Q: What does r2SCAN ΔSCF on r2SCAN+rVV10 geometries give for a C atom (in C10H10Ru; bonded to H, 2 C and Ru; one of 8 alike) of reacted RuCp2 (rearranged) on clean NiSi(010) surface (indexed in Pnma with b as the shortest axis) (adsorbate coverage of 0.89 per nm²) (remark: its lab check passed, but had no case like this; the thin slab distorts; the surface is metastable, as it has a lower form; other products may be lower)?
A: The C 1s core-electron binding energy (CEBE) from EF on a scale anchored to one measured line is 285.42 eV.

Task: estimate the rev-vdW-DF2 result for Al(C2H5)3Cl adsorbed on Al/Rh-terminated RhAl(110) (remark: this method missed its lab check).
Answer: formation energy ΔEf with respect to solid aluminum and gaseous CH4, HCl and H2 2.01 eV

Q: What does DD-r2SCAN + one-dimensional multiphonon theory with HSE06 coupling give for a Si substitutional on N (SiN) in gallium nitride (GaN) (M_tot = 1 μ_B at q = 0, M_tot = 0 μ_B at q = -1) (remark: other routes probably dominate; such values missed their lab check badly, and real capture can be far faster)?
A: The electron-capture cross section of the 0 charge state at 300 K, direct multiphonon process is 1.3e-23 cm².

Q: What does DFT (r2SCAN) give for interstitial Ru (Ru_{i}) in zirconium (Zr) (space group P63/mmc, No. 194) (remark: not checked against measurements)?
A: The impurity formation energy of Ru with μ_Ru = E_bulk(Ru) is 0.72 eV.

Q: What does r2SCAN+rVV10 give for a free-standing (201) slab of antipolar orthorhombic (Pbca) Hf0.5Zr0.5O2 with 3 cation layers (indices defined for lattice constants 10.0, 5.2, 5.1 Å, hafnium and zirconium occupying alternate planes, nothing adsorbed) (remark: not checked against measurements; the film left that phase as it relaxed, and what it became depends on the search)?
A: The slab energy in excess of the bulk crystal divided by the total area of both surfaces is 1.698 J/m^2, the total energy relative to the bulk m-phase (P21/c) is 1339.7 meV per cation and the magnitude of the vacuum-level step across the film is 0.04 eV.

Q: What does transition-state theory on rev-vdW-DF2//r2SCAN+rVV10 give for the reaction O-H* + MoO2Cl2 → O-MoO2Cl* + HCl at a full inhibitor layer of (dimethylamino)trimethylsilane (bound by SiMe3(NMe2) + H* → SiC3H9* + C2H7N; 2.7 per nm²), less one molecule per cell, on W native oxide, modeled as a-WO3 with 4.1 OH/nm² (1.46 nm² slab cell, gas phase at 10 Pa) (remark: not checked against measurements; one patch of a glass that a learned potential made; with estimated vibrations)?
A: The Arrhenius activation energy of the reaction from the adsorbed state at 400 °C is 1.39 eV, the log10 of the rate constant from the adsorbed state in s⁻¹ at 400 °C is 2.8, the log10 of the reverse rate constant in s⁻¹ at 400 °C is 9.8 and the log10 of the reaction probability at 400 °C is -10.9.

Task: estimate the rev-vdW-DF2//r2SCAN+rVV10 result for the reaction [CH3S]* + Mo(CO)6 → [CH3S]Mo(CO)5* + CO at a full inhibitor layer of methanethiol (bound by MeSH → CH3S* + ½ H2; 7.8 per nm²), less one molecule per cell, on pristine Mo(110) (1.54 nm² periodic slab model) (remark: not checked against measurements).
Answer: energy change of reaction from isolated reactants to adsorbed products 0.30 eV

Task: estimate the r2SCAN on r2SCAN+rVV10 geometries result for a Si atom (bonded to 2 N and 2 C) of intact adsorbed SiMe2(NMe2)2 on amorphous HfO2 with 6.7 OH per nm² (coverage 0.84 per nm²) (remark: one small patch, and a learned potential made the glass).
Answer: Bader charge on Si in the ground state 2.92 e, q_Bader(Si) with the core hole (hole charge included) 2.35 e and gain in QTAIM electron population of the adsorbate due to the core hole (exaggerates the charge transfer) 0.10

Q: What does HSE06 on r2SCAN geometries give for an O atom (neighbours Ga at 1.83 Å (which has 3 O), Zn at 1.94 Å (4 O), Zn at 1.98 Å (4 O); 2.82 Å from the defect) at an O vacancy holding one H (charge 0; as H on metal; the missing O was bonded to 2 Ga and 1 Zn; nearest metals Zn at 1.8 Å, Ga at 1.9 Å, Ga at 2.1 Å, Zn at 3.4 Å and Ga at 3.5 Å) in amorphous gallium-zinc oxide (1:1 Ga:Zn) (remark: a learned potential made the glass; this form is never the stable one in HSE06)?
A: The s-like net spin within the atom's PAW radius is 0.004 electrons and the p-orbital spin population in the atom's PAW sphere is 0.052 electrons.

Task: estimate the PBEsol ΔSCF on r2SCAN+rVV10 geometries result for an O atom (in C4H11O3Si; bonded to C and Si) of the adsorbed product of the step O-Si(OEt)3* + H2O → O-Si(OH)(OEt)2* + EtOH (earlier: Si(OEt)4 binds at O-H and loses OEt as EtOH) on α-cristobalite SiO2(101) surface with 4.9 single silanol groups per nm² (adsorbate coverage of 0.61 per nm²) (remark: its lab check passed, but had no case like this; the product may have lower forms).
Answer: O 1s core-electron binding energy (CEBE) from the adsorbate-free substrate's vacuum level on a scale anchored to one measured line 537.99 eV and XPS chemical shift of O 1s from the substrate component 0.05 eV

Task: estimate the CCSD(T)//ωB97X-D3(BJ) result for TaO2⁻ formation by electron attachment to gas-phase TaO2Br with loss of a neutral bromine atom (remark: not checked against measurements).
Answer: thermodynamic threshold (T = 0 K) 1.49 eV

Task: estimate the PBEsol on r2SCAN+rVV10 geometries result for a periodic (100) heterostructure of rutile-structured TiO2 and SnO2 (m = 5 and n = 1 cation layers, stress σ = 0, SG P2/m, parent rutile basis) (remark: not checked against measurements; the rutile cell can't hold a distortion that may lower it).
Answer: average BEC of O along a -2.89 e, average O Born charge Z* parallel to b -2.96 e and average c-axis Born charge of oxygen -3.55 e

Q: What does HSE06 on r2SCAN geometries give for Bi-doped 4H-SiC (P6₃mc, 1.3×10²¹ cm⁻³, 2.78% of C sites substituted) (neutral dopants periodically arranged on hexagonal sites (4 Si neighbors, symmetry 3m), undoped lattice constants from r2SCAN, SOC omitted) (remark: not checked against measurements; another form is close in energy, and other methods may prefer it; dopant states pin the Fermi level, so the carrier count is an estimate; the valence band edge is ill-defined)?
A: The calculated mean energy of the second-lowest majority-spin impurity band in the gap (above the valence band edge) is 0.76 eV, the calculated bottom of the second-lowest majority-spin impurity band in the gap (above the valence band edge) is 0.38 eV, the calculated top of the second-lowest majority-spin impurity band in the gap (above the valence band edge) is 0.980 eV, the filling of the second-lowest majority-spin impurity band in the gap is 100 %, the share on Bi of the second-lowest majority-spin impurity band in the gap is 31 % and the contribution of the neighbors of Bi to the second-lowest majority-spin impurity band in the gap is 15 %.

Q: What does hybrid DFT (HSE06) give for H_i in a-Ga-Zn-O (Ga:Zn = 5:1) (number of atoms: 174, sample index: 1, Fermi level: CBM, reference: ½H2) (remark: a learned potential made the glass; not checked against measurements; includes a lasting rearrangement of the glass)?
A: The formation energy of a hydroxyl with two nearby trapped electrons at the most stable site in charge state -1 is 0.16 eV.

Task: estimate the PBEsol ΔSCF on r2SCAN+rVV10 geometries result for an F atom (bonded to W, and to Al of the surface; F-W 2.05 Å, F-surface Al 1.89 Å; one of 2 alike) of intact adsorbed WF6 on bare RuAl(110) (coverage 1.00 per nm²) (remark: its lab check passed, but had no case like this; partly dissociated, with a bond stretched by over 18%; at best metastable, as a reacted form is lower).
Answer: F 1s core-electron binding energy (CEBE) from EF on a scale anchored to one measured line 685.11 eV

Task: estimate the DFT (PBEsol) result for wurtzite GaN with Zr on 12.5% of the cation sites and compensating vacancies on 4.17% of the cation sites (stress-free, one quasi-random Ga40Zr6N48 cell, single domain) (remark: the same calculation in r2SCAN+rVV10 missed its lab check).
Answer: piezoelectric modulus d33 7.8 pm/V, piezoelectric modulus d31 -2.8 pm/V, piezoelectric modulus d15 -3.3 pm/V and d33,f of a substrate-clamped film along the c axis 5.75 pm/V

Task: estimate the r2SCAN+rVV10 result for a free-standing (11-20) film of 10 cation layers cut from wurtzite (P63mc) ZnO (with 2 H2O taken up on each face per 29 Å² cell) (remark: not checked against measurements; sensitive to the arrangement of H).
Answer: average net cation charge from Bader analysis in cation layer 1, counted from the termination with the higher vacuum level 1.30 e, average net cation charge from Bader analysis in cation layer 2, counted from the termination with the higher vacuum level 1.27 e, average net cation charge from Bader analysis in cation layer 3, counted from the termination with the higher vacuum level 1.27 e, average net cation charge from Bader analysis in cation layer 4, counted from the termination with the higher vacuum level 1.27 e, average net cation charge from Bader analysis in cation layer 5, counted from the termination with the higher vacuum level 1.27 e and average net cation charge from Bader analysis in cation layer 6, counted from the termination with the higher vacuum level 1.27 e

Q: What does r2SCAN ΔSCF on r2SCAN+rVV10 geometries give for a surface O atom (bonded to H and Al, and to Si of the adsorbate; 0.1 Å below the adsorbate-free surface's top heavy atom) beside intact adsorbed SiCl2 on amorphous Al2O3 with 7.2 OH groups/nm² (adsorbate coverage of 0.90 per nm²) (remark: its lab check passed, but had no case like this; one small patch, and a learned potential made the glass; the surface is metastable, as it has a lower form; at best metastable, as a reacted form is lower; a bond of the surface opens)?
A: The O 1s core-electron binding energy (CEBE) from the adsorbate-free substrate's vacuum level on a scale anchored to one measured line is 538.31 eV, the XPS chemical shift of O 1s from the substrate component is 2.28 eV, the ΔBE_initial(O 1s) vs. substrate peak is 1.68 eV and the final-state contribution to the O 1s core-level shift relative to the substrate peak is 0.60 eV.

Q: What does r2SCAN+rVV10 give for the reaction O-H* + O-Hf(NEtMe)3* → (O)2Hf(NEtMe)2* + HNEtMe (later ligand exchange; following O-H* + Hf(NEtMe)4 → O-Hf(NEtMe)3* + HNEtMe; the grafted Hf is bonded to two O and one OH of the surface) on hydroxylated monoclinic ZrO2(001) with 7.5×10¹⁴ cm⁻² bridging OH groups (1.07 nm² simulation cell) (remark: not checked against measurements)?
A: The energy of reaction to the separated products is 0.46 eV, the reaction energy including product desorption, at the best site found is 0.38 eV, the surface reaction energy excluding product desorption is -0.89 eV and the desorption energy of the gaseous product is 1.35 eV.

Task: estimate the r2SCAN on r2SCAN+rVV10 geometries result for a C atom (in C2H4O; bonded to 3 H and C, and to W of the surface) of reacted acetic acid (split into C2H4O (on W) and O (on W)) on bare W(110) (coverage 0.88 per nm²) (remark: other products may be lower).
Answer: Bader charge on C in the ground state -0.10 e, q_Bader(C) with the core hole (hole charge included) -1.12 e and gain in QTAIM electron population of the adsorbate due to the core hole (exaggerates the charge transfer) 0.63

Q: What does B3LYP-D4/C-PCM give for TS2 of aqueous Si-N scission by HF2⁻ (silicon nitride modeled as the cluster Si(NHSiH3)(NH2)2-NHSiH3) (3 further explicit waters, etchant at 1 mol/L, associative path; at this point: 2 H transfers)?
A: The Si–N distance to the leaving group is 1.852 angstrom and the magnitude of the imaginary vibrational frequency is 893 cm^-1.

Q: What does rev-vdW-DF2 give for the reaction NH3* + Cl* → NH2* + HCl* on Si-terminated TaSi2(10-12) (remark: this method missed its lab check)?
A: The activation energy relative to the separately adsorbed reactants is 1.31 eV.

Q: What does r2SCAN+rVV10 give for one Ta adatom at the triangular-microfaceted B step of the Cu(111) surface (remark: this method missed its lab check on metal adatoms; functionals disagree on its spin; one such structure, met by chance)?
A: The adsorption energy referenced to the free atom, for the incorporated or reconstructed state is -6.169 eV.

Task: estimate the hybrid DFT (HSE06) result for Co on Sn's site in rutile SnO2 (space group P42/mnm) (remark: a charge may not be stable; a further charge may be stable; this method missed its lab check).
Answer: lower end of the stable charge-state range -2 e